Simulation summary

Within r²SCAN, NaLa12Sn2VO24 (P1) is found to have a crystal density of 5.70 g/cm³, a ΔE vs. competing phases of 110 meV per atom and an atomisation energy per atom of 6.42 eV atom⁻¹.
Within r2SCAN+U, Ni7Ti9O24 (P1) is found to have a crystal density of 4.98 g/cm³ and a ΔE vs. competing phases of 44 meV per atom.
LaPd4Al (P4/mmm) was studied in r²SCAN, where its crystal density equals 9.54 g/cm³, its ΔE vs. competing phases equals 4 meV per atom, its atomisation energy per atom equals 4.87 eV atom⁻¹ and its DOS at the Fermi level equals 0.20 per eV per atom.
Within rev-vdW-DF2, InO(NO3) (Aem2) is found to have a crystal density of 3.83 g/cm³ and a ΔE vs. competing phases of 28 meV per atom.
Ni3GeSe2 (P6_3/mmc) was studied in r²SCAN, where its crystal density equals 6.79 g/cm³, its ΔE vs. competing phases equals 107 meV per atom, its atomisation energy per atom equals 4.04 eV atom⁻¹ and its DOS at the Fermi level equals 0.70 per eV per atom.
Pt2Te3 (R-3m) was studied in r2SCAN+D4, where its crystal density equals 10.64 g/cm³, its ΔE vs. competing phases equals -2 meV per atom and its DOS at the Fermi level equals 0.26 per eV per atom.
Ni3InSnS2 (R-3m) was studied in r²SCAN, where its crystal density equals 7.01 g/cm³, its ΔE vs. competing phases equals -3 meV per atom, its atomisation energy per atom equals 4.09 eV atom⁻¹ and its DOS at the Fermi level equals 0.43 per eV per atom.
SrThRh2 (Pmmn) was studied in r²SCAN, where its crystal density equals 8.80 g/cm³, its atomisation energy per atom equals 5.31 eV atom⁻¹ and its DOS at the Fermi level equals 0.372 per eV per atom.
Within r2SCAN+rVV10, RbK2NaMg6Sn2O12 (C2/m) is found to have a crystal density of 4.53 g/cm³, a ΔE vs. competing phases of 61 meV per atom and an atomisation energy per atom of 4.72 eV atom⁻¹.
Ac2TeS2 (P6_3/mmc) was studied in r2SCAN+rVV10, where its crystal density equals 6.41 g/cm³, its ΔE vs. competing phases equals 25 meV per atom and its atomisation energy per atom equals 5.62 eV atom⁻¹.
AgVO3 (silver metavanadate) (Cmcm) was studied in r²SCAN, where its crystal density equals 4.13 g/cm³, its ΔE vs. competing phases equals 54 meV per atom and its atomisation energy per atom equals 5.01 eV atom⁻¹. In experiments on AgVO3 (orthorhombic), the density is 5200 kg/m³, or 5.2 g/cm³.
NaLi11Cu6Sn6 (P3m1) was studied in r2SCAN+rVV10, where its crystal density equals 5.32 g/cm³, its atomisation energy per atom equals 2.99 eV atom⁻¹ and its DOS at the Fermi level equals 0.267 per eV per atom.